1. Ru_4 on ML 1T-SnS2, lowest in energy among the heaped or upright isomers: r²SCAN+rVV10 d_min(Ru-Ru) in the cluster 2.38 Å, distance to the nearest surface S atom 2.12 Å, cluster net charge from Bader analysis 0.92 e, cluster-projected net spin moment, Hirshfeld scheme 2.3 Bohr magnetons, binding energy of the cluster to the surface, relative to the free cluster in the same frozen geometry (positive if bound) 9.74 eV
2. a 2-atom Ru cluster on bare θ-TaN(0001), ending in Ta, lowest flat-lying form: PBEsol d_min(Ru-Ru) in the cluster 2.98 Å, distance to the nearest surface Ta atom 2.44 Å, cluster net charge from Bader analysis -1.50 e, cluster-projected net spin moment, Hirshfeld scheme 0.0 Bohr magnetons, binding energy of the cluster to the surface, relative to the free cluster in the same frozen geometry (positive if bound) 13.64 eV